Task: estimate the r2SCAN+rVV10//rev-vdW-DF2 result for the reaction Ru(EtCp)2* → Ru(cyclo[C(CH2CH3)CCHCHCH])(EtCp)* + H* on Ru(10-15) precovered with 1.2 (EtCp) per nm² (1.69 nm² cell) (remark: the same calculation in rev-vdW-DF2 missed its lab check on clean surfaces' barriers).
Answer: energy of the transition state relative to the gas-phase reactant -2.50 eV and energy of the transition state less that on the clean surface, both relative to the gas 0.53 eV

Task: estimate the r2SCAN+rVV10//rev-vdW-DF2 result for splitting of surface-bound AlH2(acac) into AlH2* and acac* at Ir(111) (acac: acetylacetonate) (remark: the same calculation in rev-vdW-DF2 missed its lab check; the path may rise further; the barrier may be far too high, as the path may not begin at the reactant's lowest pose; only an estimate, as no saddle converged).
Answer: energy of the transition state relative to the gas-phase reactant -0.49 eV